Computed values

Calculations on CaAuGa(210) (Pnma, No. 62) with DFT-r2SCAN yield a work function of 3.3 eV. Calculations on TiTaN(110) (P4/nmm, No. 129) with DFT-r2SCAN yield a work function of 3.6 eV. With DFT-r2SCAN, we obtain for LaCuGe2(111) (Cmcm, No. 63) a work function of 3.5 eV. Calculations on Sc5Pd4Si6(013) (Immm, No. 71) with r2SCAN+rVV10 yield a work function of 3.7 eV. With DFT-r2SCAN, we obtain for CaPd2Si(110) (Pnma, No. 62) a work function of 3.6 eV. With DFT-r2SCAN, we obtain for Ti4CO(100) (I-4m2, No. 119) a work function of 3.4 eV. With r2SCAN+rVV10, we obtain for BaCu2Sn2(310) (C2/m, No. 12) a work function of 3.4 eV. With DFT-r2SCAN, we obtain for Ca2Pd3Al(10-11) (R-3m, No. 166) a work function of 2.8 eV.